Calculated properties

With r2SCAN, we obtain for TlMgRbF4 (I4mm) (under biaxial strain of -1.2% in the (001) plane) an E(ε) − E(0) of 1.616 meV atom⁻¹ and a direction-averaged in-plane stress σip (positive for tension) of -1.345 GPa.
With LAK, we obtain for RhTiAs (F-43m) (ε = +2% along [111], all other strain components zero) an E(ε) − E(0) of 4.848 meV atom⁻¹ and a uniaxial stress σ (positive in tension) of 4.745 GPa.
With WC, we obtain for α-CaF2 (+2% uniaxial strain parallel to [110]) an E(ε) − E(0) of 1.551 meV atom⁻¹ and a uniaxial stress σ (positive in tension) of 1.889 GPa.
With PBEsol+D3(BJ)+SOC, we obtain for MgBaPH (P63mc) (under biaxial strain of -3% in the (0001) plane) an E(ε) − E(0) of 14.04 meV atom⁻¹ and a direction-averaged in-plane stress σip (positive for tension) of -3.612 GPa.
Calculations on AuAgSr2O4 (C2/m) (+1% biaxial strain parallel to (100), zero out-of-plane strain) with PBEsol+D3(BJ) yield an E(ε) − E(0) of 1.495 meV atom⁻¹ and a direction-averaged in-plane stress σip (positive for tension) of 1.997 GPa.
Calculations on Al2Se5 (I4/m) (+1% uniaxial strain along [100]) with AM05 yield an E(ε) − E(0) of 0.243 meV atom⁻¹ and a uniaxial stress σ (positive in tension) of 0.413 GPa.
Calculations on HgCuAgGeSe4 (I-4) (under biaxial strain of -0.5% in the (100) plane) with r2SCAN yield an E(ε) − E(0) of 0.195 meV atom⁻¹ and a direction-averaged in-plane stress σip (positive for tension) of -0.261 GPa.
Calculations on ordered W0.5Mo0.5S1.75Se0.25 (P3m1) (+1.5% biaxial strain parallel to (0001), zero out-of-plane strain) with PET-OMAD-S+D3(BJ) (machine-learned potential) yield an E(ε) − E(0) of 7.116 meV atom⁻¹ and a direction-averaged in-plane stress σip (positive for tension) of 4.404 GPa.